gas-phase formation of TiBr3Cl and TiBrCl3 from TiBr4 and TiCl4 via ligand exchange
functional: transition-state theory with Eckart tunneling on ωB97M-V//ωB97X-D3(BJ)
remark: not checked against measurements
log10 of the fraction of collisions leading to reaction at 100 °C (high-pressure limit): -7.5
log10 of the fraction of collisions leading to reaction at 200 °C (high-pressure limit): -7.1
log10 of the fraction of collisions leading to reaction at 300 °C (high-pressure limit): -6.8
log10 of the fraction of collisions leading to reaction at 400 °C (high-pressure limit): -6.6

amorphous GaZnO_x (Ga/Zn = 1/1), O atom (bonded to 3 Ga; 2.56 Å from the defect) at interstitial H (charge -1; as H on metal; nearest metals Zn at 1.7 Å, Ga at 1.8 Å, Zn at 2.6 Å, Ga at 2.7 Å and Zn at 2.7 Å)
functional: LAK on r2SCAN geometries
remark: such values missed their lab check; a learned potential made the glass; usually not the lowest form at this charge
¹⁷O NMR quadrupolar coupling parameter C_Q: 4.92 MHz

gaseous CoCp(C4H6), name: (butadiene)(cyclopentadienyl)cobalt
functional: B2GP-PLYP-D3(BJ)//ωB97X-D3(BJ)
remark: not checked against measurements; the double hybrid and the other functionals disagree; a ground state's spin is unsure; spin-contaminated
AEA (anion rearranges): -0.78 eV

alpha-quartz SiO2, nearest-neighbor F_{O}–V_{O} pair, M_tot = 0 μ_B at q = +1, M_tot = 1 μ_B at q = 0
functional: DD-r2SCAN
(0/+) charge transition level above the VBM: 6.72 eV
(0/+) charge transition level below the CBM: 3.86 eV

o-phase Hf0.5Zr0.5O2(100) on an amorphous SiO2 layer, O vacancy with added 2 H (charge +4; 0.7 Å into the amorphous SiO2 from the interface; nearest its centre are O at 1.1 Å, Si at 1.5 Å and O at 1.6 Å) in a stack
functional: PBEsol on HSE06 geometries
remark: atoms' shifts narrowly missed their lab check; one small model of the interface; the alloy is an ordered stand-in; the passivant doesn't stay bonded at the defect
initial-state O 1s BE with the defect minus that without it, for one atom 2.7 Å from the defect center: 3.30 eV
initial-state Si 2p BE with the defect minus that without it, for one atom 3.0 Å from the defect center: 1.87 eV
initial-state O 1s BE with the defect minus that without it, for one atom 3.1 Å from the defect center: 1.15 eV
initial-state O 1s BE with the defect minus that without it, for one atom 3.5 Å from the defect center: 1.44 eV
initial-state Hf 4f BE with the defect minus that without it, for one atom 3.7 Å from the defect center: 1.36 eV
initial-state Si 2p BE with the defect minus that without it, for one atom 3.9 Å from the defect center: 1.42 eV

alpha-quartz GeO2, nearest-neighbor N_{O}–Y_{Ge} pair, ground-state structure at each charge state q
functional: r²SCAN
remark: the pair may not be bound; the supercell may bias an open shell's anisotropy; not checked against measurements
lowest principal value of the elastic dipole tensor for q = -1, EF = E_VBM (positive = expansive): 1.8 eV
middle of the three eigenvalues of the elastic dipole P, charge state q = -1, Fermi level pinned at the VBM, P > 0 for expansion: 5.2 eV
P1 in the -1 charge state for EF = Ev (elastic dipole principal values ordered P1 ≥ P2 ≥ P3, positive for dilatation of the crystal): 9.2 eV

Al2O3/In0.5Ga0.5As(001) stack (As-terminated substrate), As atom (bonded to 1 Al at 2.50 Å, 1 Ga at 2.53 Å, 1 As at 2.54 Å and 1 In at 2.73 Å; 0.0 Å from the defect's centre; 1.1 Å into the In0.5Ga0.5As from the interface) at an As dangling bond (backed by one Al, one Ga and one In) (charge +1; 1.1 Å into the In0.5Ga0.5As from the interface) in a stack
functional: HSE
remark: one small model of the interface; the alloy is an ordered stand-in
ground-state intrinsic atomic orbital (IAO) charge on the arsenic atom: -0.10 e

hexagonal GaN, nearest-neighbor As_{N}–N_{i} pair, M_tot = 1 μ_B at q = 0, M_tot = 0 μ_B at q = -1
functional: r²SCAN
remark: the pair isn't bound at some charges; such barriers missed their lab check, and real ones can be far lower
classical barrier to electron trapping by the defect in charge state 0, from configuration-coordinate curves: 0.08 eV
Marcus-theory energy barrier to electron capture, initial charge 0: 0.07 eV
Marcus hole-capture barrier, q = -1: 1.40 eV

glassy InGaZnO4, reaction Ga-O + H2O → Ga-OH + H-O of one molecule with one Ga-O bond, at one 2.13 Å bond picked for a low transition state, with the attacked Ga bonded to 5 O, and the leaving O to 2 Zn, 1 In and 1 Ga at angles of 93°, 121° and 129° to the bond
functional: rev-vdW-DF2 on r2SCAN+rVV10 geometries
remark: the same calculation in r2SCAN+rVV10 missed its lab check on reaction energies; a learned potential made the glass; other bonds change too; the search is unsure in glasses with a metal; the molecule falls apart with no barrier
ΔrE relative to the infinitely separated molecule and glass, negative if exoergic: -0.07 eV

hydroxylated anatase TiO2(001) surface (4.7 terminal OH/nm²), N atom (bonded to H, N and C) of intact adsorbed benzotriazole, surface concentration Γ = 0.78 nm⁻²
functional: r2SCAN ΔSCF on r2SCAN+rVV10 geometries
remark: its lab check passed, but had no case like this; the real surface's full reconstruction is left out
N 1s binding energy (referenced to the vacuum level of the adsorbate-free surface, calibrated to one measured line): 406.78 eV

wurtzite AlN in P63mc, Ga on Al's site next to Hf on Al's site, charge 0, spin 1/2, about C1 symmetry, nucleus: N with 4 Al at 1.87 to 1.90 Å, 3.56 Å from the atom with the most spin
functional: DD-PBE0 on HSE06 geometries
isotropic hyperfine parameter A_iso of ¹⁴N: 25.7 MHz
¹⁴N anisotropic hyperfine constant b (A∥ = a + 2b): 1.79 MHz
Voronoi atomic spin population ρ: 0.050 electrons

LaF3(0001) surface, ligand transfer F* + B(CH3)3 → CH3* + BF(CH3)2, which hands CH3 to a top La atom (originally bonded to 9 F), surface unit cell of 1.33 nm²
functional: transition-state theory on r2SCAN+rVV10
remark: this method missed its lab check on barriers; a higher saddle may lie on the way; a lower path may exist; the barrier may be largely the molecule's release from another site; the products lie above the transition state; the saddle covers only a later part of the step
common logarithm of the reaction frequency per free site in s⁻¹ at 150 °C, gas supplied at 1 Torr: -15.2
common logarithm of the reaction frequency per free site in s⁻¹ at 250 °C, gas supplied at 1 Torr: -12.2
common logarithm of the reaction frequency per free site in s⁻¹ at 350 °C, gas supplied at 1 Torr: -10.1
log10 of the rate constant (s⁻¹) from the adsorbed state at 150 °C: -9.4
log10 of the rate constant (s⁻¹) from the adsorbed state at 250 °C: -4.9
log10 of the rate constant (s⁻¹) from the adsorbed state at 350 °C: -1.9

B1 MgO, Nb_{Mg}, M_tot = 1 μ_B at q = +2, M_tot = 2 μ_B at q = +1
functional: DD-r2SCAN
remark: such values missed their lab check
vertical luminescence energy for conduction-band electron capture, initial defect charge +2: 2.69 eV
vertical defect-to-conduction-band transition energy, initial charge +1: 5.40 eV
vertical emission energy for recombination of a valence band hole with the defect in charge state +1: 3.22 eV
Franck-Condon photoionization energy for hole release from charge +2: 5.94 eV

wurtzite ZnO in P63mc, Si on Zn's site next to Sn on Zn's site, in its lowest form at each charge
functional: HSE
remark: not checked against measurements
shift of the defect formation energy on -1.5% hydrostatic volume change, q = +2, Fermi level pinned at the valence band maximum: 144 meV
shift of the defect formation energy on +1.5% hydrostatic volume change, q = +2, Fermi level pinned at the valence band maximum: -146 meV
ΔE_form (-2% biaxial strain, (001) plane, q = +2, EF at VBM): 116 meV
ΔE_form (+2% biaxial strain, (001) plane, q = +2, EF at VBM): -189 meV
change in defect formation energy at -1% strain under uniaxial stress along [100] for charge state +2, most favorable orientation, Fermi level at the VBM: 27 meV
change in defect formation energy at +1% strain under uniaxial stress along [100] for charge state +2, most favorable orientation, Fermi level at the VBM: -5 meV

amorphous InZnO_x (In/Zn = 1/2), Zn atom (neighbours O at 1.92, 1.93 and 1.95 Å; H at 1.68 Å; nearest metal In at 2.99 Å; 1.68 Å from the defect) at an O vacancy holding two H (charge 0; as two H on metals; the missing O was bonded to 2 In and 1 Zn; nearest metals Zn at 1.8 Å, In at 1.9 Å, In at 2.4 Å, In at 3.1 Å and Zn at 3.6 Å)
functional: HSE06 on r2SCAN geometries
remark: such values missed their lab check; a learned potential made the glass
⁶⁷Zn C_Q: 15.1 MHz
asymmetry parameter η of the electric field gradient tensor: 0.76

amorphous In-Ga-Zn-O (In:Ga:Zn = 3:1:1), 11 non-hydroxyl O atoms (those within 4 Å of the defect) at interstitial H (charge -1; as a hydroxyl; nearest metals Zn at 2.4 Å, In at 2.6 Å, Ga at 2.6 Å, In at 2.7 Å and In at 2.9 Å)
functional: r²SCAN
remark: not checked against measurements; a learned potential made the glass; metals trap two of the electrons, and in HSE06 such forms are almost never as stable as charge +1; includes a lasting rearrangement of the glass; without the cell's charged background, about 0.2 eV higher per unit of positive charge
average O 1s XPS binding-energy shift (initial-state approximation, referenced to the same atoms without the defect): 0.03 eV

SiO2 on polar-face GaN, O atom (bonded to 2 Si at 1.56 to 1.71 Å with an angle of 144°; 2.3 Å from the defect's centre; 4.7 Å into the amorphous SiO2 from the interface at the N face (000-1) of GaN) at an O vacancy (charge +2; 4.1 Å into the amorphous SiO2 from the interface at the N face (000-1) of GaN) in a stack
functional: r2SCAN ΔSCF on HSE06 geometries
remark: atoms' shifts narrowly missed their lab check; one small model of the interface; a final state kept from drawing electrons into an empty level
ΔBE (O 1s, same atom, with defect minus without): 2.96 eV

N_O with added H near the a-Al2O3/a-InGaZnO4 interface, a-InGaZnO4 side of interface 2, d = 0.6 Å
functional: r²SCAN
remark: one site in one model; a metastable level in HSE06; the glass itself may hold the carrier; the passivant doesn't stay bonded at the defect; includes a wider rearrangement of the stack; an unsure charge correction; the same calculation in HSE06 missed its lab check
(+6/+5) charge transition level above the a-InGaZnO4 VBM: 0.94 eV
(+5/+4) charge transition level above the a-InGaZnO4 VBM: 0.75 eV
(+4/+3) charge transition level above the a-InGaZnO4 VBM: 1.35 eV

Cu in Fm-3m, free-standing 1.07 nm thick (100) film, 6 atomic layers, with 7.8 Cl atoms/nm² adsorbed in an ordered layer on the top face, 300 K, current along [001]
functional: r²SCAN
remark: not checked against measurements
width-normalized ballistic conductance: 8.97 G₀/nm
G_ballistic/A: 0.648 ×10¹⁵ S/m²
ballistic conductance per unit area relative to bulk: 0.585
electrical conductivity normalized to the bulk value for the same constant relaxation time: 0.469
ballistic conductance ratio G/G_clean (same crystallographic direction): 0.631

non-crystalline In2O3, O atom (bonded to 4 In; 3.49 Å from the defect) at interstitial H (charge -1; as H on metal; nearest metals In at 1.9 Å, In at 2.8 Å, In at 2.8 Å, In at 3.1 Å and In at 3.5 Å)
functional: r²SCAN
remark: not checked against measurements; a learned potential made the glass; usually not the lowest form at this charge; without the cell's charged background, about 0.2 eV higher per unit of positive charge; with the core hole its sign may differ
initial-state O 1s binding energy relative to the average for oxygen in the defect-free film: 0.18 eV
O 1s binding energy shift without final-state effects, relative to the same atom in the absence of the defect: -0.05 eV

amorphous In-Ga-Zn-O (In:Ga:Zn = 2:3:1), O atom (bonded to 2 In and 2 Ga at 1.83 to 2.30 Å), pristine, quenched model 6
functional: r²SCAN
remark: such values missed their lab check; a learned potential made the glass; the sign means little, as η is near 1
¹⁷O NMR quadrupolar coupling parameter C_Q: -3.53 MHz
asymmetry parameter η of the electric field gradient tensor: 0.90

reactant complex of the gas-phase ligand exchange Ru(CH3)Cp(CO)2 + AlCl3 → Ru(CH3)Cl(CO)2 + AlCpCl2, 2S+1 = 1
functional: r2SCAN-D4//ωB97X-D3(BJ)
remark: not checked against measurements
enthalpy relative to the separated reactants at 298 K: -74.7 kJ/mol

bare, unpassivated (-111) surface of the monoclinic polymorph of HfO2, surface Hf atom (bonded to 6 O, and to N of the adsorbate; 0.9 Å below the adsorbate-free surface's top heavy atom; one of 3 alike) beside the adsorbed product of the step Sn(NMe2)4 → Sn(NMe2)3* + NMe2*, surface concentration Γ = 0.76 nm⁻²
functional: r2SCAN+rVV10
remark: the product may have lower forms
shortest Hf-O bond distance: 2.05 angstrom
d_max(Hf–O): 2.31 angstrom
length of the Hf-N bond to the adsorbed species: 2.39 angstrom

rhombohedral LaAlO3 in R-3c, Cu_{i}
functional: HSE
remark: a further charge may be stable; a lower state may be missing; this method missed its lab check
max. stable charge state q: 3 e
minimum stable charge state: 0.00 e